Calculated properties

r2SCAN-D4/SMD//B3LYP-D4 with 12 explicit outer waters run on the aqueous equilibrium [Hg(NO3)(H2O)5]⁺ + NO3⁻ ⇌ [Hg(NO3)2(H2O)4] + H2O, ligand, in any protonation state: nitrate (remark: the same calculation in ωB97M-V/SMD missed its lab check; the method's mean absolute error on like measurements is 2.9 log units) finished: log K for binding at 25 °C = -1.1